First-principles data

We ran RPBE//rev-vdW-DF2 on H loss from adsorbed CoH(PF3)4 to give Co(PF3)4* and H* on the Co/Si termination of CoSi(100) in the presence of preadsorbed Si (12.8 atoms nm⁻²) (periodic surface cell of 1.56 square nanometres) (remark: this method puts whole depositions too far uphill) and found that its reaction energy (each species adsorbed separately) is -0.75 eV.

When the reaction PH3(g) + CH3* → PH2* + CH4(g) (exchange with a surface group; the molecule's H atom bonds to the surface group's C atom, and the rest of the molecule stays on the surface) at a surface In atom on otherwise clean (110)-oriented InAs surface (neighbouring As atom carrying H, lateral cell area 1.57 nm²) is calculated with transition-state theory on RPBE//r2SCAN+rVV10 (remark: not checked against measurements), the log10 of the rate of crossing the barrier in s⁻¹ (from the gas at 1 Torr, per free site, 400 °C) is -5.7, the log10 of the rate of crossing the barrier in s⁻¹ (from the gas at 1 Torr, per free site, 550 °C) is -4.3 and the log10 of the rate of crossing the barrier in s⁻¹ (from the gas at 1 Torr, per free site, 700 °C) is -3.3.